formula & symmetry & system & theory & result \\
\hline
LaAu$_{3}$F$_{12}$ & R$\bar{3}$c & 197Au Mössbauer spectroscopy & r²SCAN & Au quadrupole splitting -2.06 mm/s; V$_{zz}$(Au) -19.3 ×10²¹ V/m²; quadrupole asymmetry parameter for gold 0.14 \\
YAuAl4Si2 & R-3m & 197Au Mössbauer spectrum & r²SCAN & Au quadrupole splitting 0.81 mm/s; V$_{zz}$(Au) 7.64 ×10²¹ V/m²; quadrupole asymmetry parameter for gold 0.00 \\
SrAuZn$_{3}$ & I4mm & 197Au Mössbauer spectroscopy & r²SCAN & Au quadrupole splitting -0.98 mm/s; V$_{zz}$(Au) -9.26 ×10²¹ V/m²; quadrupole asymmetry parameter for gold 0.00 \\
YCoIrB$_{2}$ & I$\bar{4}$m2 & 193Ir Mössbauer spectroscopy & r²SCAN & Ir quadrupole splitting 3.68 mm/s; V$_{zz}$(Ir) 23.9 ×10²¹ V/m²; quadrupole asymmetry parameter for iridium 0.00 \\
RhIrO$_{4}$ & I4$_{1}$md & 193Ir Mössbauer spectroscopy & r²SCAN & Ir quadrupole splitting -3.15 mm/s; V$_{zz}$(Ir) -20.4 ×10²¹ V/m²; quadrupole asymmetry parameter for iridium 0.12 \\
Mg$_{3}$Ir$_{3}$Zn$_{2}$B & P$\bar{6}$2m & 193Ir Mössbauer spectroscopy & r²SCAN & Ir quadrupole splitting 0.67 mm/s; V$_{zz}$(Ir) 3.93 ×10²¹ V/m²; quadrupole asymmetry parameter for iridium 0.80 \\
AgBi$_{2}$IrO$_{8}$ & Cmmm & 193Ir Mössbauer spectroscopy & r²SCAN & Ir quadrupole splitting -2.12 mm/s; V$_{zz}$(Ir) -12.9 ×10²¹ V/m²; quadrupole asymmetry parameter for iridium 0.64 \\
NaLiIrF$_{6}$ & P$\bar{3}$1c & 193Ir Mössbauer spectroscopy & r²SCAN & Ir quadrupole splitting 6.96 mm/s; V$_{zz}$(Ir) 45.1 ×10²¹ V/m²; quadrupole asymmetry parameter for iridium 0.00 \\
V$_{7}$Ir & I4/mmm & 193Ir Mössbauer spectroscopy & r²SCAN & Ir quadrupole splitting 0.86 mm/s; V$_{zz}$(Ir) 5.55 ×10²¹ V/m²; quadrupole asymmetry parameter for iridium 0.00 \\
Ni$_{3}$Au$_{2}$Sn$_{2}$ & R$\bar{3}$m & 197Au Mössbauer spectroscopy & r²SCAN & Au quadrupole splitting -1.05 mm/s; V$_{zz}$(Au) -9.92 ×10²¹ V/m²; quadrupole asymmetry parameter for gold 0.00 \\
ZrAuSn$_{2}$ & P4/nmm & 197Au Mössbauer spectroscopy & r²SCAN & Au quadrupole splitting -0.24 mm/s; V$_{zz}$(Au) -2.27 ×10²¹ V/m²; quadrupole asymmetry parameter for gold 0.00 \\
LaIr2B2N & I4/mmm & 193Ir Mössbauer spectrum & r²SCAN & Ir quadrupole splitting 8.20 mm/s; V$_{zz}$(Ir) 53.2 ×10²¹ V/m²; quadrupole asymmetry parameter for iridium 0.00 \\
Na2MgIrO4 & P2/m & 193Ir Mössbauer spectrum & r²SCAN & Ir quadrupole splitting 2.43 mm/s; V$_{zz}$(Ir) 14.3 ×10²¹ V/m²; quadrupole asymmetry parameter for iridium 0.81 \\
Th$_{3}$AuC & Cmcm & 197Au Mössbauer spectroscopy & r²SCAN & Au quadrupole splitting 2.57 mm/s; V$_{zz}$(Au) 24.1 ×10²¹ V/m²; quadrupole asymmetry parameter for gold 0.21 \\
LaTiIr$_{2}$Zn & I$\bar{4}$m2 & 193Ir Mössbauer spectroscopy & r²SCAN & Ir quadrupole splitting -3.75 mm/s; V$_{zz}$(Ir) -23.1 ×10²¹ V/m²; quadrupole asymmetry parameter for iridium 0.57 \\
Ba$_{2}$AgAuZn & P2$_{1}$/m & 197Au Mössbauer spectroscopy & r²SCAN & Au quadrupole splitting 2.75 mm/s; V$_{zz}$(Au) 24.7 ×10²¹ V/m²; quadrupole asymmetry parameter for gold 0.56 \\
Sr$_{8}$Pd$_{2}$Au & C2/m & 197Au Mössbauer spectroscopy & r²SCAN & Au quadrupole splitting -0.97 mm/s; V$_{zz}$(Au) -8.51 ×10²¹ V/m²; quadrupole asymmetry parameter for gold 0.67 \\
Rb$_{3}$NaIr$_{2}$O$_{9}$ & P6$_{3}$/mmc & 193Ir Mössbauer spectroscopy & r²SCAN & Ir quadrupole splitting -0.72 mm/s; V$_{zz}$(Ir) -4.66 ×10²¹ V/m²; quadrupole asymmetry parameter for iridium 0.00 \\
ScNiIrSi$_{3}$ & I4/mmm & 193Ir Mössbauer spectroscopy & r²SCAN & Ir quadrupole splitting 3.14 mm/s; V$_{zz}$(Ir) 20.4 ×10²¹ V/m²; quadrupole asymmetry parameter for iridium 0.00 \\
IrAuZn$_{2}$ & I4/mmm & 193Ir Mössbauer spectroscopy & r²SCAN & Ir quadrupole splitting 2.37 mm/s; V$_{zz}$(Ir) 15.4 ×10²¹ V/m²; quadrupole asymmetry parameter for iridium 0.00 \\
Ta3Mo2Ir & Cmmm & 193Ir Mössbauer spectrum & r²SCAN & Ir quadrupole splitting 4.12 mm/s; V$_{zz}$(Ir) 26.7 ×10²¹ V/m²; quadrupole asymmetry parameter for iridium 0.09 \\
V$_{2}$IrGa & Immm & 193Ir Mössbauer spectroscopy & r²SCAN & Ir quadrupole splitting 5.08 mm/s; V$_{zz}$(Ir) 32.1 ×10²¹ V/m²; quadrupole asymmetry parameter for iridium 0.39 \\
Zr$_{6}$IrGe$_{2}$ & P$\bar{6}$2m & 193Ir Mössbauer spectroscopy & r²SCAN & Ir quadrupole splitting 5.95 mm/s; V$_{zz}$(Ir) 38.6 ×10²¹ V/m²; quadrupole asymmetry parameter for iridium 0.00 \\
BaScAu & P4/nmm & 197Au Mössbauer spectroscopy & r²SCAN & Au quadrupole splitting -0.39 mm/s; V$_{zz}$(Au) -3.72 ×10²¹ V/m²; quadrupole asymmetry parameter for gold 0.00 \\
Pd$_{3}$Au$_{2}$Sn$_{2}$ & C2/m & 197Au Mössbauer spectroscopy & r²SCAN & Au quadrupole splitting -0.91 mm/s; V$_{zz}$(Au) -8.50 ×10²¹ V/m²; quadrupole asymmetry parameter for gold 0.18 \\
MnNiAu & Cmcm & 197Au Mössbauer spectroscopy & r²SCAN & Au quadrupole splitting 0.71 mm/s; V$_{zz}$(Au) 5.96 ×10²¹ V/m²; quadrupole asymmetry parameter for gold 0.86 \\
Sr$_{6}$Au$_{2}$P & Pnnm & 197Au Mössbauer spectroscopy & r²SCAN & Au quadrupole splitting 1.03 mm/s; V$_{zz}$(Au) 9.56 ×10²¹ V/m²; quadrupole asymmetry parameter for gold 0.33 \\
Sr$_{8}$InSn$_{2}$ & C2/m & 119Sn Mössbauer spectroscopy & r²SCAN & Sn quadrupole splitting 0.26 mm/s; V$_{zz}$(Sn) -2.97 ×10²¹ V/m²; quadrupole asymmetry parameter for tin 0.54 \\
MnRh$_{6}$Ir & P4/mmm & 193Ir Mössbauer spectroscopy & r²SCAN & Ir quadrupole splitting 0.83 mm/s; V$_{zz}$(Ir) 5.34 ×10²¹ V/m²; quadrupole asymmetry parameter for iridium 0.28 \\
Ra$_{3}$Ir(CN)$_{3}$ & P6$_{3}$/m & 193Ir Mössbauer spectroscopy & r²SCAN & Ir quadrupole splitting 5.06 mm/s; V$_{zz}$(Ir) 32.8 ×10²¹ V/m²; quadrupole asymmetry parameter for iridium 0.00 \\
CoAuSb$_{2}$ & P$\bar{3}$m1 & 197Au Mössbauer spectroscopy & r²SCAN & Au quadrupole splitting -1.99 mm/s; V$_{zz}$(Au) -18.8 ×10²¹ V/m²; quadrupole asymmetry parameter for gold 0.00 \\
MgTaCoIr & F$\bar{4}$3m & 193Ir Mössbauer spectroscopy & r²SCAN & Ir quadrupole splitting -0.14 mm/s; V$_{zz}$(Ir) -0.93 ×10²¹ V/m²; quadrupole asymmetry parameter for iridium 0.00 \\